Within r2SCAN+rVV10, polar orthorhombic (Pca21) ZrO2 with Pr on 6.25% of the cation sites and compensating vacancies on 1.56% of the O sites (stress-free, one quasi-random Zr30Pr2O63 cell) is found to have an effective coordination number of praseodymium of 6.5, an average bond length lav of Pr of 2.365 Å, an effective coordination number of zirconium of 6.6, an average bond length lav of Zr of 2.144 Å, an effective coordination number of oxygen of 3.3 and an average bond length lav of O of 2.149 Å.
Within PBEsol, polar orthorhombic (Pca21) Hf0.5Zr0.5O2 with Te on 3.12% of the cation sites (stress-free, one quasi-random Zr16Hf15TeO64 cell, uniform polarization reversal with the polar and spacer layers swapping roles) (remark: the same calculation in r2SCAN+rVV10 missed its lab check; another path to the same state is lower; real films switch at far lower fields) is found to have an intrinsic switching field from the maximum slope of the energy path, forward of 15.9 MV/cm and an intrinsic Ec from the steepest slope of the path (backward) of 16.0 MV/cm.
Within r2SCAN with HSE06 band edges, Zn_i in aluminum arsenide (chemical potentials referenced to the elemental phases) (remark: a lower state may be missing; not checked against measurements) is found to have a formation energy with the Fermi level at midgap of 2.14 eV and an equilibrium charge state for a mid-gap Fermi level of 2 e.
a free-standing (-111) film of 5 cation layers cut from monoclinic (P21/c) HfO2 (with 6 H2O taken up on each face per 44 Å² cell) was studied in r2SCAN+rVV10 (remark: not checked against measurements; some molecules are loosely bound and turn easily; sensitive to the arrangement of H), where its unsigned vacuum potential jump ΔV_vac between opposite faces equals 0.01 eV and its ionization potential change ΔI compared with the bare slab (bulk valence band top to vacuum level, both faces averaged) equals -1.55 eV.
NH2NH on the (110) surface of tungsten was studied in rev-vdW-DF2, where its Bader net charge Q_ads equals -0.51 e, its ΔΦ (after minus before adsorption) at one adsorbate per 1.14 nm² equals -0.83 eV and its largest harmonic frequency of the adsorbed species equals 3338 1/cm.
Within r2SCAN, Ti on Cu's site at the extrinsic stacking fault on (111) in Cu (space group Fm-3m) (remark: this method missed its lab check) is found to have a change in fault energy per 1% of sites, estimated for a dilute random solid solution of -1.1 mJ/m².
Within r2SCAN+rVV10, H2O2 adsorbate on TiN(111) with a mixed O/O-H termination (2:1) that completely fills the next-layer N sites (adsorbed without dissociation, 1.08/nm²) (remark: not checked against measurements; an idealized termination; at best metastable, as a reacted form is lower in r2SCAN+rVV10) is found to have an adsorption energy, negative when adsorption is favourable of -0.83 eV.
Hf0.5Zr0.5O2 (Pca2₁) ((001) thin film, in-plane biaxial strain +1%, one Hf16Zr16O64 quasirandom supercell, homogeneous ferroelectric switching along the polar/spacer layer-exchange path) was studied in HSE06 on r2SCAN+rVV10 geometries (remark: not checked against measurements), where its energy barrier for polarization reversal equals 60.1 meV per formula unit.
Within HSE06 on r2SCAN geometries, an O atom (bonded to 2 In and 1 Ga; to 3 In and 1 Ga without the defect; 3.25 Å from the defect) at interstitial H (charge +1; as a hydroxyl; nearest metals In at 2.6 Å, In at 2.7 Å, Ga at 3.0 Å, Ga at 3.0 Å and Zn at 3.4 Å) in amorphous InGaZnO4 (remark: such values missed their lab check; a learned potential made the glass) is found to have a NQCC C_Q for ¹⁷O of 5.02 MHz.
Within LAK on r2SCAN geometries, a Zn atom (neighbours O at 1.87, 1.96 and 1.98 Å; nearest metal Zn at 2.86 Å; 1.7 Å from the defect) with the most spin in its sphere at an O vacancy (charge +1; the missing O was bonded to 1 Ga and 3 Zn; nearest metals Zn at 1.7 Å, Zn at 1.9 Å, Zn at 2.2 Å, Zn at 2.9 Å and Ga at 2.9 Å) in amorphous indium gallium zinc oxide with an atomic ratio of In:Ga:Zn = 1:3:6 (remark: a learned potential made the glass; this form is never the stable one in HSE06) is found to have an integrated s spin density within the atom's PAW sphere of 0.037 electrons, a p component of the local spin magnetization in the PAW sphere of 0.043 electrons and a spin-up minus spin-down d occupation in the atom's PAW sphere of 0.008 electrons.
Within ωB97M-V//ωB97X-D3(BJ), the gas-phase dissociation Hf(vinyl)4 → Hf(vinyl)3 + C2H3 (remark: not checked against measurements) is found to have a bond dissociation energy at 0 K of 3.74 eV.
One Ar atom in borosilicate glass with a 4:15 molar ratio of boron to silicon (model composition Si30B8O72) (energetically preferred site in one glass model, centered 3.3 Å from the nearest atom of the unperturbed network, closest approach Ar–B at 3.33 Å) was studied in r2SCAN on r2SCAN+rVV10 geometries (remark: not checked against measurements; the glass is a bond-switching model), where its E_sol (vs. free gas, < 0 if bound) equals -0.08 eV.